Simulation summary

an isolated pair of neutral Sn and Cs atoms (lowest electronic state found, positive if the Cs end is positive) was studied in scalar-relativistic r2SCAN, where its dipole moment μ at an interatomic distance of 2.4 Å equals 6.94 D, its dipole moment μ at an interatomic distance of 2.6 Å equals 6.01 D, its dipole moment μ at an interatomic distance of 2.8 Å equals 7.34 D and its dipole moment μ at an interatomic distance of 3 Å equals 8.39 D. Within scalar-relativistic r2SCAN, a two-atom system of uncharged Ar and Bi in free space (most stable electronic state found, plus sign indicates excess positive charge on the Bi side) is found to have a dipole moment μ at an interatomic distance of 0.3 Å of 3.63 D, a dipole moment μ at an interatomic distance of 0.35 Å of 3.71 D, a dipole moment μ at an interatomic distance of 0.4 Å of 2.23 D, a dipole moment μ at an interatomic distance of 0.45 Å of -0.84 D, a dipole moment μ at an interatomic distance of 0.5 Å of -2.28 D and a dipole moment μ at an interatomic distance of 0.6 Å of -3.50 D. Within ωB97M-V without VV10//ωB97X-D3(BJ), gaseous Rh(CO)(NO) (name: carbonyl(nitrosyl)rhodium) is found to have a dipole moment μ of 2.22 D. Within PBE0-D3(BJ), gaseous YCp2(SH) is found to have a μ of 3.38 D, an energy of the highest occupied molecular orbital of -6.58 eV, a theoretical H-L gap of 5.06 eV, a zero-point energy (ZPE) of 463.4 kJ mol⁻¹, a S° at T = 298 K of 475 J/(mol K) and a harmonic frequency of the mode with the highest IR intensity of 798 cm⁻¹. Within ωB97M-V without VV10//ωB97X-D3(BJ), gaseous SiF2(SH) (name: difluoro(sulfanyl)silicon) is found to have a dipole moment μ of 1.75 D. an isolated pair of neutral Hf and W atoms (lowest electronic state found, positive if the W end is positive) was studied in scalar-relativistic r2SCAN, where its dipole moment μ at an interatomic distance of 0.9 Å equals 0.21 D, its dipole moment μ at an interatomic distance of 1 Å equals 0.29 D, its dipole moment μ at an interatomic distance of 1.1 Å equals 0.26 D, its dipole moment μ at an interatomic distance of 1.2 Å equals 0.10 D, its dipole moment μ at an interatomic distance of 1.3 Å equals -0.14 D and its dipole moment μ at an interatomic distance of 1.4 Å equals -0.44 D. gaseous Sc(HCOO)Br2 was studied in ωB97X-D3(BJ), where its μ equals 3.30 D. Within rev-vdW-DF2, gaseous Cu2(iPr-guan)2 (from the crystal with space group C2221, 2 formula units per primitive cell) is found to have a μ of 0.00 D, a lowest harmonic frequency ω_min of 20 cm⁻¹, an average copper–nitrogen bond length of 1.871 Å and a mean bridged Cu-Cu distance of 2.421 Å. gaseous AlCl2(Me-amd) (name: dichloro(N,N'-dimethylacetamidinato)aluminium) was studied in ωB97M-V without VV10//ωB97X-D3(BJ), where its dipole moment μ equals 6.67 D. gaseous VI3 (name: vanadium triiodide) was studied in ωB97M-V without VV10//ωB97X-D3(BJ), where its dipole moment μ equals 0.33 D. Within ωB97M-V without VV10//ωB97X-D3(BJ), gaseous GeMeEt (name: ethyl(methyl)germanium) is found to have a dipole moment μ of 0.79 D. Within rev-vdW-DF2, gaseous Ni(C7H14NS2)2 (C7H14NS2 has SMILES CCCCN(CC)C(=S)[S-]) (from the crystal with space group P21/c, 2 formula units per primitive cell) is found to have a μ of 0.39 D, a lowest harmonic frequency ω_min of 10 cm⁻¹ and an average nickel–sulfur bond length of 2.199 Å. Within PBE0-D3(BJ), gaseous SeH(iPr) is found to have a μ of 1.65 D, an energy of the highest occupied molecular orbital of -6.42 eV, a theoretical H-L gap of 6.05 eV, a zero-point energy (ZPE) of 266.6 kJ mol⁻¹, a S° at T = 298 K of 332 J/(mol K) and a harmonic frequency of the mode with the highest IR intensity of 1247 cm⁻¹. gaseous RhH(acac)(OH)(CO) (acac: acetylacetonate) was studied in ωB97X-D3(BJ), where its μ equals 4.74 D. gaseous WO2Cl2 was studied in ωB97X-D3(BJ), where its μ equals 1.84 D. a two-atom system of uncharged Ge and Br in free space (most stable electronic state found, plus sign indicates excess positive charge on the Br side) was studied in scalar-relativistic r2SCAN, where its dipole moment μ at an interatomic distance of 0.6 Å equals 1.38 D, its dipole moment μ at an interatomic distance of 0.7 Å equals 1.95 D, its dipole moment μ at an interatomic distance of 0.8 Å equals 2.21 D, its dipole moment μ at an interatomic distance of 0.9 Å equals 2.48 D, its dipole moment μ at an interatomic distance of 1 Å equals 2.67 D and its dipole moment μ at an interatomic distance of 1.1 Å equals 2.81 D.